AuAsTe4 in C2/m, #12, +1.5% strain along the [100] axis, no transverse cell relaxation by MACE-MPA-0 (machine-learned potential) → lowest zone-centre optic mode frequency (negative when imaginary) 23.92 cm^-1
MgNaP in P4/nmm, #129 by DFT-PBEsol → lowest zone-centre optic mode frequency (negative when imaginary) 88.00 cm^-1, lattice thermal conductivity (κxx + κyy + κzz)/3 at 300 K 2.472 W/m-K, lattice thermal conductivity perpendicular to the c axis at 300 K 2.802 W/m-K, c-axis κ_lat at 300 K 1.813 W/m-K, orientation-averaged phonon thermal conductivity at 300 K for isotopically pure material 2.502 W/m-K
InNaSe2 in P-3m1, #164, under biaxial strain of -3% in the (0001) plane, other dimensions fixed by DFT (r2SCAN) → lowest zone-centre optic mode frequency (negative when imaginary) 114.5 cm^-1, average ε∞ 6.513, orientationally averaged refractive index in the long-wavelength limit 2.552
NaHgSbTe4 in I-4 by DFT (r2SCAN) → lowest zone-centre optic mode frequency (negative when imaginary) 19.24 cm^-1
wurtzite CdTe in P6_3mc, #186, +2% (11-20) biaxial strain by PBEsol+D3(BJ) → lowest zone-centre optic mode frequency (negative when imaginary) 18.68 cm^-1
GaAgFr2F6 in Fm-3m, #225, -1.5% (111) biaxial strain by DFT-PBEsol → lowest zone-centre optic mode frequency (negative when imaginary) 57.03 cm^-1
Zr2MoIn in P4/mmm by hybrid DFT (HSE06) → lowest zone-centre optic mode frequency (negative when imaginary) 115.1 cm^-1
Y4CdSe7 in Cm, #8 by PET-OMat-S (machine-learned potential) → lowest zone-centre optic mode frequency (negative when imaginary) 40.03 cm^-1
WO3 in P-42_1m, #113, -2.25% (100) biaxial strain by hybrid DFT (HSE06) → lowest zone-centre optic mode frequency (negative when imaginary) 53.77 cm^-1
TaGeSe2 in P-6m2, #187 by PET-MAD-S 1.6 (machine-learned potential) → lowest zone-centre optic mode frequency (negative when imaginary) 34.19 cm^-1
TiCoSi in P-62m, +1.2% uniaxial strain along [11-20] by DFT-PBEsol → lowest zone-centre optic mode frequency (negative when imaginary) 97.22 cm^-1
Cu2AlGa3O8 in R-3m by DFT-PBEsol → lowest zone-centre optic mode frequency (negative when imaginary) 126.5 cm^-1
SrCa3S4 in P4/mmm, +0.75% uniaxial strain along [110] by PET-OMat-S (machine-learned potential) → lowest zone-centre optic mode frequency (negative when imaginary) 73.53 cm^-1
GaInLi2Se4 in I-4, #82, +3% strain along the [001] axis, no transverse cell relaxation by DFT-PBEsol → lowest zone-centre optic mode frequency (negative when imaginary) 63.40 cm^-1, average ε∞ 6.038, orientationally averaged refractive index in the long-wavelength limit 2.457, signed birefringence (nε − nω) 0.117
Ag2Sc3Mg in P4/mmm, #123 by DFT-PBEsol → lowest zone-centre optic mode frequency (negative when imaginary) 75.00 cm^-1
Ba2AlBiO6 in Fm-3m by vdW-DF2 → lowest zone-centre optic mode frequency (negative when imaginary) 14.01 cm^-1